First-principles data

crystal & case & method & remark & result \\
\hline
aqueous oxidation of the Ge-Ge bond of GeH(GeH3)(SiH3)-GeH3 (a cluster model of SiGe) by peracetic acid & etchant conc. 1 M, single-step oxidation, 3 added explicit H₂O & ωB97M-V/SMD//B3LYP-D4 & this method missed its lab check & Gibbs free energy of the reactant complex relative to the separated reactants at 25 °C 21.0 kJ mol⁻¹; relative free energy of the product complex (PC) at 25 °C, with the sum of the isolated reactants set to zero -321.5 kJ mol⁻¹ \\
Zr–N bond cleavage in Zr(OH)₃-NHZr(OH)₃ (a cluster model of an oxidized zirconium nitride surface) by HF₂⁻ in aqueous solution & 3 additional explicit H₂O, etchant at 1 mol L⁻¹, path starting with binding of the new group at the metal center & ωB97M-V/SMD//B3LYP-D4 & this method missed its lab check; includes the metal's uptake of water; the metal may hold too few waters; forms with a further bridge, which can be much lower, were left out & Gibbs free energy of the reactant complex relative to the separated reactants at 25 °C -102.9 kJ mol⁻¹; relative Gibbs energy of TS1 (Zr-F formation, 25 °C, separated reactants taken as zero) -89.2 kJ mol⁻¹; free energy of intermediate 1 (bond not yet cleaved, new ligand other than water bound to the metal) at 25 °C with respect to the separated reactants -160.4 kJ mol⁻¹; ΔG of TS2 vs. separated reactants (Zr–F formation, 25 °C) -139.5 kJ mol⁻¹; G_rel of intermediate 2 after coordination of a new non-water ligand to the metal and before bond cleavage (25 °C, reference: separated reactants) -215.6 kJ mol⁻¹; relative free energy of the product complex (PC) at 25 °C, with the sum of the isolated reactants set to zero -211.9 kJ mol⁻¹ \\
aqueous oxidation of the Si-Si bond of Si(OSiH3)2(SiH3)-SiH3 (a cluster model of silicon under its native oxide) by peracetic acid & stepwise oxidative pathway, 1 M etchant, 3 added explicit waters & ωB97M-V/SMD//B3LYP-D4 & this method missed its lab check & Gibbs free energy of the reactant complex relative to the separated reactants at 25 °C 27.8 kJ mol⁻¹; free energy of TS1 with respect to the isolated reactants at 25 °C (Si–O formation with 3 H transfers) 71.4 kJ mol⁻¹; G_rel of the intermediate (adduct, 25 °C, separated reactants as reference) 71.1 kJ mol⁻¹; free energy of the second transition state (formation of the Si-O bond with cleavage of the Si-Si and O-O bonds) with respect to the isolated reactants at 25 °C 88.1 kJ mol⁻¹; relative free energy of the product complex (PC) at 25 °C, with the sum of the isolated reactants set to zero -526.4 kJ mol⁻¹ \\
aqueous-phase silicon–nitrogen bond hydrolysis assisted by HF in silicon nitride modeled as the Si(NHSiH₃)₃-NH₂ cluster & extra explicit waters: 3, etchant: 1 M, mechanism: associative & r2SCAN-D4/SMD//B3LYP-D4 & this method missed its lab check & Gibbs free energy of the reactant complex relative to the separated reactants at 25 °C -8.1 kJ mol⁻¹; ΔG_TS1 referenced to the separate reactants (Si–O bond making and H transfer, T = 25 °C) 37.3 kJ mol⁻¹; G_rel of the intermediate (adduct, 25 °C, separated reactants as reference) 6.0 kJ mol⁻¹; relative free energy of the product complex (PC) at 25 °C, with the sum of the isolated reactants set to zero -69.5 kJ mol⁻¹ \\
aqueous H₂O₂ oxidation of the Si-C bond in a SiF₃-CH₃ cluster representing low-k SiCOH & stepwise oxidative pathway, 1 M etchant, 3 added explicit waters & ωB97M-V/SMD//B3LYP-D4 & this method missed its lab check & Gibbs free energy of the reactant complex relative to the separated reactants at 25 °C 28.7 kJ mol⁻¹; G_rel of the intermediate (adduct, 25 °C, separated reactants as reference) 54.0 kJ mol⁻¹; relative free energy of the product complex (PC) at 25 °C, with the sum of the isolated reactants set to zero -307.0 kJ mol⁻¹ \\
Si-F scission by OH⁻ (aq., SiH₂(SiH₃)-F cluster for post-halogen-etch Si) & extra explicit waters: 3, etchant: 1 M, mechanism: associative & PBE0-D3(BJ)/SMD//B3LYP-D4 & this method missed its lab check & Gibbs free energy of the reactant complex relative to the separated reactants at 25 °C 35.0 kJ mol⁻¹; G_rel of the intermediate (adduct, 25 °C, separated reactants as reference) -13.7 kJ mol⁻¹; ΔG_TS2 relative to the free reactants (Si-F breaking, T = 25 °C) -7.4 kJ mol⁻¹; relative free energy of the product complex (PC) at 25 °C, with the sum of the isolated reactants set to zero -32.6 kJ mol⁻¹ \\
aqueous cleavage of the Si-C bond of Si(OH)3-CH2Cl (a cluster model of a low-k film, as made or after a plasma) by F⁻ & extra explicit waters: 3, etchant: 1 M, mechanism: associative & r2SCAN-D4/SMD//B3LYP-D4 & this method missed its lab check & Gibbs free energy of the reactant complex relative to the separated reactants at 25 °C -0.3 kJ mol⁻¹; relative Gibbs energy of TS1 (Si-F formation, 25 °C, separated reactants taken as zero) 35.3 kJ mol⁻¹; G_rel of the intermediate (adduct, 25 °C, separated reactants as reference) 28.9 kJ mol⁻¹; ΔG(isolated reactants → transition state 2) for Si–C cleavage accompanied by H transfer at 25 °C 116.3 kJ mol⁻¹; relative free energy of the product complex (PC) at 25 °C, with the sum of the isolated reactants set to zero -80.4 kJ mol⁻¹ \\
attack by H₂O₂, with retention of its O–O bond, that ruptures the Hf–O bond of a Hf(OH)₃-OHf(OH)₃ cluster representing HfO₂ in aqueous medium & 3 additional explicit H₂O, etchant at 1 mol L⁻¹, path starting with binding of the new group at the metal center & ωB97M-V/C-PCM//B3LYP-D4 & this method missed its lab check; includes the metal's uptake of water; the metal may hold too few waters; forms with a further bridge, which can be much lower, were left out & Gibbs free energy of the reactant complex relative to the separated reactants at 25 °C -79.1 kJ mol⁻¹; relative Gibbs energy of TS1 (Hf-O formation, 25 °C, separated reactants taken as zero) -69.6 kJ mol⁻¹; free energy of intermediate 1 (bond not yet cleaved, new ligand other than water bound to the metal) at 25 °C with respect to the separated reactants -117.4 kJ mol⁻¹; Gibbs free energy of the second transition state (H transfer) relative to the separated reactants at 25 °C -109.2 kJ mol⁻¹; G_rel of intermediate 2 after coordination of a new non-water ligand to the metal and before bond cleavage (25 °C, reference: separated reactants) -126.2 kJ mol⁻¹; ΔG of TS3 vs. separated reactants (Hf-O bond forming, 2 H transfers, 25 °C) -98.2 kJ mol⁻¹ \\
Si-Si bond breaking by HF in the presence of H₃O⁺ in water for silicon modeled as a Si(SiH₃)F₂-SiH₃ cluster & 3 additional explicit water molecules, 1 M preassociated etchant, associative pathway & ωB97M-V/C-PCM//B3LYP-D4 & this method missed its lab check & Gibbs free energy of the reactant complex relative to the separated reactants at 25 °C 36.9 kJ mol⁻¹; ΔG_TS1 referenced to the separate reactants (Si–F bond making and H transfer, T = 25 °C) 61.2 kJ mol⁻¹; G_rel of the intermediate (adduct, 25 °C, separated reactants as reference) 62.9 kJ mol⁻¹; TS2 free energy referenced to the infinitely separated reactants (Si–Si bond rupture and H transfer, 25 °C) 141.4 kJ mol⁻¹; relative free energy of the product complex (PC) at 25 °C, with the sum of the isolated reactants set to zero -97.5 kJ mol⁻¹ \\
cleavage of the Sn–O bond by aqueous F⁻ in the Sn(OH)₃-OSn(OH)₃ cluster model of SnO₂ & 4 additional explicit H₂O, etchant at 1 mol L⁻¹, path starting with binding of the new group at the metal center & ωB97M-V/C-PCM//B3LYP-D4 & this method missed its lab check; includes the metal's uptake of water; the metal may hold too few waters; forms with a further bridge, which can be much lower, were left out & Gibbs free energy of the reactant complex relative to the separated reactants at 25 °C -106.1 kJ mol⁻¹; free energy of TS1 with respect to the isolated reactants at 25 °C (Sn–F formation with 2 H transfers) -55.4 kJ mol⁻¹; free energy of intermediate 1 (bond not yet cleaved, new ligand other than water bound to the metal) at 25 °C with respect to the separated reactants -83.7 kJ mol⁻¹; Gibbs energy ΔG at 25 °C of transition state 2 (2 hydrogen transfers) referenced to infinitely separated reactants -79.8 kJ mol⁻¹; G_rel of intermediate 2 after coordination of a new non-water ligand to the metal and before bond cleavage (25 °C, reference: separated reactants) -128.4 kJ mol⁻¹; G(TS3, Sn-O breaking) − ΣG(isolated reactants) at 25 °C -81.2 kJ mol⁻¹ \\
the aqueous cleavage of the B-F bond of [B(OH)F2-F]⁻ by water & 3 further explicit waters, in pure water, dissociative path & ωB97M-V/C-PCM//B3LYP-D4 & this method missed its lab check & Gibbs free energy of the reactant complex relative to the separated reactants at 25 °C 12.5 kJ mol⁻¹; Gibbs free energy of the intermediate (bond cleaved, nothing in its place) relative to the separated reactants at 25 °C 84.4 kJ mol⁻¹; relative free energy of the product complex (PC) at 25 °C, with the sum of the isolated reactants set to zero 33.1 kJ mol⁻¹ \\
aqueous-phase silicon–nitrogen bond hydrolysis assisted by H₂SO₄ in silicon nitride modeled as the Si(OH)₃-NH₂ cluster & 3 additional explicit water molecules, 1 M preassociated etchant, associative pathway & ωB97M-V/C-PCM//B3LYP-D4 & this method missed its lab check & Gibbs free energy of the reactant complex relative to the separated reactants at 25 °C -16.4 kJ mol⁻¹; relative Gibbs energy of TS1 (Si-O formation, 25 °C, separated reactants taken as zero) -20.9 kJ mol⁻¹; ΔG for forming the first intermediate, an adduct, from the separate reactants at 25 °C -37.3 kJ mol⁻¹; Gibbs free energy of the second transition state (H transfer) relative to the separated reactants at 25 °C -14.2 kJ mol⁻¹; Gibbs free energy of the second intermediate (adduct) relative to the separated reactants at 25 °C -24.8 kJ mol⁻¹; ΔG‡ for Si-N cleavage with H transfer via TS3 measured from the separated reactants at 25 °C -13.4 kJ mol⁻¹ \\